First-principles data

With DFT-r2SCAN, we obtain for orthorhombic PuAsOSe2 (Pccm, orthorhombic) an average Pu Bader charge of 2.09 e, an average As Bader charge of 0.53 e, an average O Bader charge of -1.29 e and an average Se Bader charge of -0.66 e.
With r2SCAN+U, we obtain for Eu4NiTi3O12 (P-1) a minimum Ti–O interatomic distance of 1.91 angstrom, a minimum Ni–O interatomic distance of 2.05 angstrom and a minimum Eu–O interatomic distance of 2.37 angstrom.